Crystal, Space group, System, Functional, Volume [Å³ per atom]
Sn2Pb2Ca3SrO12, "P1, No. 1", -, DFT-HSE06, 13.2
chalcopyrite CdGeAs2, "I-42d, No. 122", +3% uniaxial strain along [110], MACE-MPA-0+D3(BJ) (machine-learned potential), 25.4